DFT results

PBEsol gives ZrPtGe2 (space group Pmc21) (at the lattice parameters of ZrNiGe2) a density of states within about 0.2 eV of the Fermi level of 0.482 states/eV per atom.

LDA predicts that hcp K (space group P63/mmc) has a density of states within about 0.2 eV of the Fermi level of 0.742 states/eV per atom and a mean Fermi velocity of 7.793 10⁵ m/s.

revPBE predicts that Al3AsS3 (space group R3m) has a density of states within about 0.2 eV of the Fermi level of 0.434 states/eV per atom.

PBEsol predicts that a 2D sheet of VW2S3Se3 has a density of states within about 0.2 eV of the Fermi level of 0.405 states/eV per atom, a spin polarisation near the Fermi level of 4.23 % and a largest spin moment on one atom of 0.321 μB.

LDA gives La2ScNb (space group Pmm2) a density of states within about 0.2 eV of the Fermi level of 1.337 states/eV per atom.

RPBE gives a 2D sheet of TaMoTe4 a density of states within about 0.2 eV of the Fermi level of 0.702 states/eV per atom.

PBEsol gives GeC (space group Pmma) a density of states within about 0.2 eV of the Fermi level of 0.179 states/eV per atom.

revTPSS gives NiCu3 (space group R-3m) a density of states within about 0.2 eV of the Fermi level of 0.506 states/eV per atom and a mean Fermi velocity of 5.520 10⁵ m/s.

LDA predicts that CsCl-type AgZn has a density of states within about 0.2 eV of the Fermi level of 0.236 states/eV per atom and a mean Fermi velocity of 14.84 10⁵ m/s.

PBEsol predicts that WVGe2Si2 (space group P4mm) has a density of states within about 0.2 eV of the Fermi level of 0.342 states/eV per atom.

TPSS predicts that ordered Ta0.5Nb0.5C (space group R-3m) has a density of states within about 0.2 eV of the Fermi level of 0.336 states/eV per atom and a mean Fermi velocity of 7.601 10⁵ m/s.

AM05+SOC gives L10 ZnPd (space group P4/mmm) (at the lattice parameters of FePd) a density of states within about 0.2 eV of the Fermi level of 0.280 states/eV per atom and a mean Fermi velocity of 10.02 10⁵ m/s.

PBE predicts that B4N3As (space group Cm) has a density of states within about 0.2 eV of the Fermi level of 0.017 states/eV per atom.

PBEsol predicts that CoPtCu (space group P3m1) (-1.6% (0001) biaxial strain) has a density of states within about 0.2 eV of the Fermi level of 0.875 states/eV per atom, a mean Fermi velocity of 3.882 10⁵ m/s, a spin polarisation near the Fermi level of -62.04 %, a largest spin moment on one atom of 1.737 μB, an energy relative to the unstrained cell of 9.906 meV/atom and a mean in-plane stress, positive in tension of -7.910 GPa.

PBEsol predicts that HfTi3Si2Ge2 (space group Pm) has a density of states within about 0.2 eV of the Fermi level of 0.275 states/eV per atom.

PBEsol predicts that Cu2SnBi (space group P-6m2) has a density of states within about 0.2 eV of the Fermi level of 0.393 states/eV per atom, a Drude plasma energy (mean over directions) of 7.589 eV, a Drude plasma energy (in the basal plane) of 7.980 eV, a Drude plasma energy (along c) of 6.739 eV, a resistivity times mean free path, ρλ (mean over directions) of 9.543 10⁻¹⁶ Ω m² and a resistivity times mean free path, ρλ (in the basal plane) of 8.767 10⁻¹⁶ Ω m².

PBE+rVV10L predicts that TaWO5 (space group Amm2) has a density of states within about 0.2 eV of the Fermi level of 0.454 states/eV per atom.

LDA predicts that PbSiGe2 (space group P3m1) ([0001] axis strained uniaxially by -0.75%) has a density of states within about 0.2 eV of the Fermi level of 0.124 states/eV per atom.

PBEsol predicts that YHfRu2 (space group P4/mmm) has a density of states within about 0.2 eV of the Fermi level of 0.419 states/eV per atom and a mean Fermi velocity of 6.748 10⁵ m/s.

revTPSS predicts that rhombohedral Sb (external pressure of 3 GPa) (remark: doubtful) has a density of states within about 0.2 eV of the Fermi level of 0.126 states/eV per atom.

LDA predicts that VSe (space group P63/mmc) (remark: not the ground state) has a density of states within about 0.2 eV of the Fermi level of 1.040 states/eV per atom, a mean Fermi velocity of 2.045 10⁵ m/s, a spin polarisation near the Fermi level of 45.90 % and a largest spin moment on one atom of 1.748 μB.

PBE+SOC predicts that ordered WGe0.5Si1.5 (space group Amm2) (+1.5% (100) biaxial strain) has a density of states within about 0.2 eV of the Fermi level of 0.135 states/eV per atom.

r²SCAN+rVV10 gives PdPtF6 (space group R-3) a density of states within about 0.2 eV of the Fermi level of 1.068 states/eV per atom.

PW91 gives Si5C3Ge2 (space group R3m) (+1.12% [0001]/[1-100] shear strain) a density of states within about 0.2 eV of the Fermi level of 0.228 states/eV per atom.

SCAN predicts that WSiC2 (space group P3m1) has a density of states within about 0.2 eV of the Fermi level of 0.260 states/eV per atom and a mean Fermi velocity of 4.768 10⁵ m/s.

optB88-vdW gives WMoC (space group R3m) a density of states within about 0.2 eV of the Fermi level of 0.520 states/eV per atom and a mean Fermi velocity of 5.545 10⁵ m/s.

r2SCAN gives Li2AuGa (space group F-43m) (external pressure of 15 GPa) a density of states within about 0.2 eV of the Fermi level of 0.251 states/eV per atom and a mean Fermi velocity of 11.65 10⁵ m/s.

PW91 gives RuFeGa2 (space group P4/mmm) (external pressure of 6 GPa) a density of states within about 0.2 eV of the Fermi level of 0.990 states/eV per atom, a mean Fermi velocity of 3.128 10⁵ m/s, a spin polarisation near the Fermi level of -55.99 % and a largest spin moment on one atom of 0.999 μB.

r2SCAN predicts that nisbite (NiSb2) has a density of states within about 0.2 eV of the Fermi level of 0.386 states/eV per atom.

optB88-vdW predicts that CoNi3Si4 (space group Pm) (+3% (010) biaxial strain) has a density of states within about 0.2 eV of the Fermi level of 0.306 states/eV per atom.

RPBE predicts that PtPdBr8 (space group Imm2) has a density of states within about 0.2 eV of the Fermi level of 1.044 states/eV per atom, a shear modulus (Hill average) of 5.49 GPa, a Young's modulus (Hill average) of 14.71 GPa, a Poisson's ratio (Hill average) of 0.339, a longitudinal speed of sound in a polycrystal of 2.085 km/s and a transverse speed of sound in a polycrystal of 1.029 km/s.

PBE gives CSi3 (space group P3m1) ([0001] axis strained uniaxially by +1.2%) a density of states within about 0.2 eV of the Fermi level of 0.223 states/eV per atom, a mean Fermi velocity of 5.183 10⁵ m/s and a uniaxial stress, positive in tension of 3.001 GPa.